Crystal; Space group; Case; Method; Result
CaH12O6Br2; P321; +1% uniaxial strain along [0001], other dimensions held; PBEsol; "mean nearest-neighbour distance 1.183 Å; distance from calcium to the closest atom in its first coordination shell 2.420 Å; longest center-to-vertex distance in the Ca coordination polyhedron 2.574 Å"
SrAgSeH; P4/nmm; on the lattice of SrAgSeF; PBE; "mean nearest-neighbour distance 2.670 Å; mean distance d_avg of the 4 nearest atoms from the H site 2.528 Å"
Co4TiAl3; Im-3m; on the lattice of Co4Al3Fe; PBE; "mean nearest-neighbour distance 2.472 Å; mean distance d_avg of the 8 nearest atoms from the Ti site 2.472 Å"
Sc2CS; R3m; on the lattice of In2CS; PBEsol; "mean nearest-neighbour distance 2.230 Å; d_avg (Sc site to first-shell neighbours) 2.224 Å"
TiGeO4; Pnc2; on the lattice of SnGeO4; PBEsol; "mean nearest-neighbour distance 1.925 Å; mean distance d_avg of the 6 nearest atoms from the Ti site 2.016 Å"
zirconium niobium molybdenum nitride (ZrNb2MoN4); P2/m; +1.6% uniaxial strain along [010], other dimensions held; PBEsol; "mean nearest-neighbour distance 2.208 Å; distance from nitrogen to the closest atom in its first coordination shell 2.178 Å; longest center-to-vertex distance in the N coordination polyhedron 2.282 Å"
Y2Ge2S5; -; 2D slab; PBE; "mean nearest-neighbour distance 2.693 Å; vertical height h between the lowest and highest atoms 12.35 Å; lattice parameter a 3.960 Å; mean distance d_avg of the 6 nearest atoms from the Y site 2.767 Å"
AsSbSeTe2; -; 2D slab; PBE; "mean nearest-neighbour distance 2.848 Å; vertical height h between the lowest and highest atoms 6.924 Å; lattice parameter a 4.106 Å; b 7.124 Å; mean distance d_avg of the 6 nearest atoms from the As site 2.876 Å"
strontium iodide (SrI2); Fm-3m; +3% biaxial strain in the (001) plane, other dimensions held; r²SCAN; "mean nearest-neighbour distance 3.553 Å; distance from iodine to the closest atom in its first coordination shell 3.553 Å; longest center-to-vertex distance in the I coordination polyhedron 3.553 Å"
B2 TiZn; Pm-3m; +1.6% biaxial strain in the (001) plane, other dimensions held; PBEsol; "mean nearest-neighbour distance 2.713 Å; distance from zinc to the closest atom in its first coordination shell 2.713 Å; longest center-to-vertex distance in the Zn coordination polyhedron 2.713 Å"
cubic Laves phase HfZn2; -; +3% shear strain between [001] and [110]; PBEsol; "mean nearest-neighbour distance 2.679 Å; distance from zinc to the closest atom in its first coordination shell 2.529 Å; longest center-to-vertex distance in the Zn coordination polyhedron 2.584 Å"
KBa4Sb3O; I4/mcm; -2.25% biaxial strain in the (010) plane, other dimensions held; r²SCAN; "mean nearest-neighbour distance 2.841 Å; distance from potassium to the closest atom in its first coordination shell 3.518 Å; longest center-to-vertex distance in the K coordination polyhedron 3.550 Å"